When thermal ALD of Mo₅Si₃ on Si-terminated Mo₅Si₃(110) using MoI₄ and then SiH₂I₂ (doses: 10 Pa for 2 s then 100 Pa for 10 s, with 5 s purges) is calculated with a mean-field microkinetic model on RPBE//rev-vdW-DF2 (worse than guessing on published processes) (remark: this model missed its lab check; growth from the precursor alone may be false; some by-products' volatility is assumed; unlimited, CVD-like growth from an endless supply of gas, off the film's composition), the net Mo gain per ALD cycle at a substrate temperature of 400 °C is 3.9 atoms/nm² and the net Si gain per ALD cycle at a substrate temperature of 400 °C is 7.8 atoms/nm².
When MoOCl₄-then-Si₃H₈ thermal ALD of MoSi₂ on Mo/Si-terminated tetragonal MoSi₂ (110) (doses: 10 Pa for 2 s then 100 Pa for 10 s, with 5 s purges) is calculated with a mean-field microkinetic model on RPBE//rev-vdW-DF2 (worse than guessing on published processes) (remark: this model missed its lab check; some by-products' volatility is assumed; etching; that may be false, as this functional puts deposition too far uphill; the amount may depend on the film's assumed reach; etching may be this functional's error), the net Mo gain per ALD cycle at a substrate temperature of 300 °C is -0.22 atoms/nm², the net Si gain per ALD cycle at a substrate temperature of 300 °C is -0.43 atoms/nm², the net Mo gain per ALD cycle at a substrate temperature of 400 °C is -1.9 atoms/nm² and the net Si gain per ALD cycle at a substrate temperature of 400 °C is -3.9 atoms/nm².
When thermal ALD of Mo on Mo(111) from MoCl4, then SiH4 (doses: 10 Pa for 2 s then 100 Pa for 10 s, with 5 s purges) is calculated with a mean-field microkinetic model on RPBE//rev-vdW-DF2 (worse than guessing on published processes) (remark: this model missed its lab check; some by-products' volatility is assumed; self-limited growth), the net Mo gain per ALD cycle at a substrate temperature of 400 °C is 16 atoms/nm².